First-principles data

MoWP₂As₂ (Cm, no. 8) was studied in PET-MAD-S 1.6 (machine-learned potential), where its bulk elastic modulus equals 152 GPa.
Within PBEsol, a thin (101̄0)-oriented layer of GaN (about 11 Å thick, with Al for the outermost Ga) is found to have a calculated direct band gap of 1.755 eV.
Within PET-OMat-S (machine-learned potential), Al-site Pb (next to 4 Al and 10 Li) in Al₄Li₅ (P3̄m1, no. 164) (1 in 16) is found to have a substitution energy E_sub of 0.45 eV.
Within PW91, the (001) surface plane of rutile OsO₂ (8.0 Å film) is found to have a N(E) within ~0.2 eV of EF of 0.464 states/eV per atom.